Crystal; Space group; Case; Method; Remark; Result
O2_i molecule in a-In-Ga-Zn-O at an In:Ga:Zn atomic ratio of 1:3:6; -; mean of void-adjacent sites; DD-PBE0; "a learned potential made the glass; not checked against measurements, and a related check on crystals missed"; "charge-state transition level (0/-2) under the CBM 1.18 eV; charge-state transition level (0/-1) under the CBM 1.21 eV; charge-state transition level (-1/-2) under the CBM 1.16 eV"
methyl-functionalized amorphous SiO2 (model of SiOCH) with 2.8 Si-CH3/nm² and 1.4 OH/nm²; -; reaction O-H* + RuCpEt(CO)2 → O-Ru(C5H5)(CO)2* + C2H6 (RuCpEt(CO)2 = dicarbonyl(cyclopentadienyl)(ethyl)ruthenium), 1.45 nm² supercell; r2SCAN+rVV10; "one patch of a glass that a learned potential made; the slab may have a lower form"; "Bader charge on the reacting O atom in the transition state -1.57 e; Bader charge on the reacting H atom in the transition state 0.22 e; Bader charge on the reacting Ru atom in the transition state 0.94 e; Bader charge on the reacting C atom in the transition state -0.20 e"
amorphous Al2O3 surface bearing 7.2 OH groups per nm²; -; "reaction [C2H5O]* + Mo(NtBu)2(NMe2)2 → NMe2* + [C2H5O]Mo(NtBu)2(NMe2) (Mo(NtBu)2(NMe2)2 = bis(tert-butylimido)bis(dimethylamido)molybdenum) at a full inhibitor layer of ethanol (bound by EtOH + OH* → C2H5O* + H2O; 5.4 per nm²), less one molecule per cell,, 1.11 nm² slab cell, gas phase at 10 Pa"; transition-state theory on HSE06-D3(BJ)//r2SCAN+rVV10; "not checked against measurements; crowded by its periodic images; from a constrained structure, not a true saddle; one patch of a glass that a learned potential made; the constraint may raise the top; the slab has a lower form; with estimated vibrations"; "Arrhenius activation energy Ea with the adsorbed state as initial state, T = 250 °C 1.99 eV; log10 k_fwd (k_fwd in s⁻¹, adsorbed reactant) at 250 °C -11.1"
adlayer of dmbd on Ru(0001); -; 1.59 nm² cell, dmbd: 2,3-dimethylbutadiene; optB88-vdW//rev-vdW-DF2; "not checked against measurements; a forced packing, past saturation; lies above a mixture of thinner and denser layers in rev-vdW-DF2"; mean adsorption energy per adsorbate at 3.1 per nm² (negative values mean binding) -1.46 eV
zinc-blende BP; F-43m; beryllium replacing boron, μi = μi(pure element) for every species; rev-vdW-DF2 with HSE06 band edges; not checked against measurements; "defect formation energy at mid-gap 0.82 eV; thermodynamically stable charge state at EF = E_VBM + Eg/2 -1 e"
gas-phase dissociative electron attachment e⁻ + GeMe3(tBu) → GeMe3⁻ + tBu; -; -; ωB97M-V//ωB97X-D3(BJ); not checked against measurements; thermochemical threshold at 0 K 1.86 eV
wurtzite AlN; P63mc; selenium replacing nitrogen, defect charge of +1; r2SCAN meta-GGA; -; Se displacement from the ideal lattice site 0.10 Å
magnesium at the Σ3 (110) twist boundary in body-centered cubic molybdenum; -; one segregated atom for every 0.84 nm² of boundary; r2SCAN meta-GGA; only its sign was checked against measurements; "effect of solute on work of separation, per solute atom, Rice-Wang (positive = cohesion-enhancing, negative = embrittling), ground-state solute site on either fracture surface -1.31 eV; solute-induced change in work of separation, with the solute at its most stable site on either fracture surface -0.25 J m-2"
bare NiSi(010), in the setting Pnma, whose b is the shortest axis; -; "surface Ni atom (bonded to H and 5 Si, and to Ge of the adsorbate; 0.2 Å above the adsorbate-free surface's top heavy atom) beside intact adsorbed GeH4, coverage 0.89 per nm²"; RPBE ΔSCF on r2SCAN+rVV10 geometries; "its lab check passed, but had no case like this; the thin slab distorts; the surface is metastable, as it has a lower form; partly dissociated, with a bond stretched by over 18%; at best metastable, as a reacted form is lower"; ΔEB(Ni 2p3/2) relative to the substrate line -0.45 eV
(CH3)3CNH(a) → (CH3)3CN(a) + H(a) on the Si-terminated (112) face of the tetragonal polymorph of MoSi2; -; -; RPBE//rev-vdW-DF2; not checked against measurements; reaction energy with each species adsorbed separately 0.26 eV
amorphous In-Ga-Zn oxide (In:Ga:Zn = 1:2:1); -; "H atom (neighbours Zn at 1.61 Å (which has 2 O), Ga at 1.96 Å (5 O); nearest O at 2.52 and 2.57 Å) at an O vacancy holding two H (charge 0; as two H on metals; the missing O was bonded to 1 Ga and 3 Zn; nearest metals Zn at 1.7 Å, Zn at 1.9 Å, Zn at 1.9 Å, Ga at 2.4 Å and In at 3.5 Å)"; HSE06 on r2SCAN geometries; "such values missed their lab check, which had only other elements; a learned potential made the glass; includes a lasting rearrangement of the glass"; "²H C_Q 0.061 MHz; EFG asymmetry parameter η 0.20"
one Rh atom on free-standing monolayer h-BN with a single B vacancy, at 2% biaxial tension; -; at the transition state for passing through; r2SCAN+rVV10; -; "out-of-plane distance from the centre plane of the sheet 0.02 Å; q_Bader(Rh) 0.82 e; local magnetic moment on the Rh atom from Hirshfeld partitioning 0.00 μ_B; net spin moment 0 μ_B; nearest-neighbour Rh–N distance 1.82 Å; ΔE_def(sheet) 0.61 eV"
CF3COOH adsorbed on Si(100)-(2×1), with one OH and one H on each dimer, and every OH on the same side of the row; -; coverage 0.85 per nm², reacted: 1 of its O on 1 Si, 1 of its C on 1 Si, inserted into a surface bond, and in the surface 1 Si-Si bond opened; rev-vdW-DF2//r2SCAN+rVV10; "not checked against measurements; other products may be lower"; ΔE_ads, reactive, from the gas phase (exothermic < 0) -1.26 eV
[Au(C3H3O4)(OH)(H2O)2]+ in water; -; "square planar, singlet, ligand bound by 1 carboxyl O, protonated at carboxyl O; ligand, in any protonation state: malonate"; B3LYP-D4/C-PCM with no outer waters; -; "bond length r(O-H) at the H bearing the most positive charge 0.978 Å; zero-point vibrational energy 346.0 kJ/mol; co-ordination number of the gold centre 4"
F-doped 180° (100) domain wall (F on the O site) in the polar orthorhombic Pca2_1 phase of HfO2; -; with the tetragonal pattern reversed and the polar layers in register, charge +1, defect at (0.25, 0.75, 0.25) of the non-polar parent's cell, 3-fold O site, one defect per 51 Å² of wall, wall moving with oxygen crossing the cation plane; PBEsol on r2SCAN+rVV10 geometries; not checked against measurements; total barrier to moving the same area of domain wall with no defect present 0.103 eV
aqueous cleavage of the Zr-O bond of Zr(OH)3-OSi(OH)3 (a cluster model of a silicate of Zr) by water; -; hydrolysis pathway, in pure water, 3 extra water molecules treated explicitly; r2SCAN-D4/SMD//B3LYP-D4; "this method missed its lab check; includes the metal's uptake of water; the metal may hold too few waters; forms with a further bridge, which can be much lower, were left out"; "relative Gibbs energy of the pre-reactive complex (25 °C, separated reactants as zero) -40.7 kJ/mol; free energy barrier to Zr–O bond breaking measured from the isolated reactants at 25 °C 5.6 kJ/mol; free energy of the product complex with respect to the isolated reactants at 25 °C -20.2 kJ/mol"